First-principles data

At the r²SCAN+rVV10//rev-vdW-DF2 level, SiH₃-covered Si-terminated TaSi₂(101̄2) (1.53 nm² cell) (remark: not checked against measurements; the surface itself rearranges; at best metastable in rev-vdW-DF2) shows an average formation energy per adsorbate with respect to SiH₄ and H₂ gases, 9.2 adsorbates/nm² of -0.22 eV.
According to optB88-vdW//rev-vdW-DF2, the (CH₃)₃CN adlayer on the Si-terminated (101̄1) surface of hexagonal MoSi₂ (1.78 nm² cell) (remark: not checked against measurements) has an average formation energy per adsorbate at a coverage of 0.6 nm⁻², relative to gas-phase CH₄, NH₃ and H₂ of 1.56 eV, an average formation energy per adsorbate at a coverage of 1.1 nm⁻², relative to gas-phase CH₄, NH₃ and H₂ of 1.56 eV, an average formation energy per adsorbate at a coverage of 1.7 nm⁻², relative to gas-phase CH₄, NH₃ and H₂ of 1.57 eV, an average formation energy per adsorbate at a coverage of 2.2 nm⁻², relative to gas-phase CH₄, NH₃ and H₂ of 1.58 eV, an average formation energy per adsorbate at a coverage of 2.8 nm⁻², relative to gas-phase CH₄, NH₃ and H₂ of 1.70 eV and an average formation energy per adsorbate at a coverage of 3.4 nm⁻², relative to gas-phase CH₄, NH₃ and H₂ of 1.90 eV.